Computed values

At the HSE level, C₅Ca₄FeNi₂ [C2/m] (ε_biax = +3% in the (001) plane, all other strains zero) (remark: not the ground state) shows a net magnetization of 0.25 μB per atom.
At the r²SCAN level, As₂CdCoMgO₈ [P1] (+0.8% (001) biaxial strain) shows a net magnetization of 0.23 μB per atom.
According to r2SCAN+D4, C₁₂H₁₀CuN₁₂ [P1̄] (-0.75% (001) biaxial strain) has a net magnetization of 0.03 μB per atom.
At the rev-vdW-DF2+U level, F₁₂FeMn₃Pb₂ [C2] shows a net magnetization of 1.06 μB per atom.
According to MS2, Sr2CoWO6 [Fm-3m] (remark: doubtful: the run may have ended in a false, metastable or unconverged electronic or spin state) has a net magnetization of 0.10 μB per atom.
According to vdW-DF-cx, FeMnNbSc [F4̄3m] has a net magnetization of 0.08 μB per atom.
According to TPSS, K2NiF4-type CrO₄Sr₂ has a net magnetization of 0.29 μB per atom.
According to LAK, CoAuAgIn [F-43m] (remark: not the ground state) has a net magnetization of 0.46 μB per atom.
According to M06-2X, Mg₂Mn₂S₃Se [Cm] (uniaxial [001] strain of +3%) has a net magnetization of 0.00 μB per atom.
According to HSE12, Co4FePtNi12 [P-1] has a net magnetization of 1.21 μB per atom.
At the GGA-PBEsol level, Co₃GeMn₂ [P3̄m1] shows a net magnetization of 1.50 μB per atom.
According to r²SCAN, AgCo₈ [I4/mmm] (lattice fixed to that of Ir₈Ag) has a net magnetization of 1.76 μB per atom.
According to rev-vdW-DF2, Pt₂S₆V [P3̄m1] (at a pressure of 8 GPa) has a net magnetization of 0.14 μB per atom.
At the GAM level, Cu₄Sc₃ [I4/mmm] (-0.8% (001) biaxial strain) shows a net magnetization of 0.06 μB per atom.
According to vdW-DF-cx, Mn₂MoS₂Se₄ [P3m1] has a net magnetization of 0.50 μB per atom.
At the DFT-LDA level, FePtTaTi [F4̄3m] shows a net magnetization of 0.27 μB per atom.
At the r²SCAN level, RuCo3Ni [Imm2] shows a net magnetization of 0.00 μB per atom.
According to AM05, CrOPSi [Pmc2₁] (up-up-down-down antiferromagnetic order) has a net magnetization of 0.00 μB per atom.
According to HSE, Au₂U [P6/mmm] (remark: not the ground state; doubtful: it relaxed to a cell whose proportions differ from the given one's by over 8%) has a net magnetization of 0.80 μB per atom.
According to AM05, CrIrPd₆ [P4/mmm] (remark: doubtful) has a net magnetization of 0.24 μB per atom.
According to r²SCAN, gadolinium cuprate [I4/mmm] (uniaxial [100] strain of -0.8%) has a net magnetization of 1.99 μB per atom.
At the HSE level, Co4Ni4N [I4/mmm] (+3.6% uniaxial strain along [001], other dimensions held) shows a net magnetization of 1.22 μB per atom.
According to GGA-PBEsol, Mn₃MoPd₁₂ [P4/mmm] (at a pressure of 6 GPa) has a net magnetization of 0.84 μB per atom.
At the r²SCAN level, CaMnSb2 [P4/nmm] shows a net magnetization of 0.00 μB per atom.